Simulation summary

Ir(111) surface with a 1/4 ML (2×2) oxygen overlayer in fcc hollow sites, surface Ir atom (bonded to H and 9 Ir; 1.2 Å below the adsorbate-free surface's top heavy atom) beside intact adsorbed SiH2Cl2, θ = 0.98 nm⁻²
functional: r²SCAN on r²SCAN+rVV10 geometries
remark: at best metastable, as a reacted form is lower
Bader charge of Ir (ground state): -0.04 e
Bader charge of Ir (with the core hole, counting its charge): -0.20 e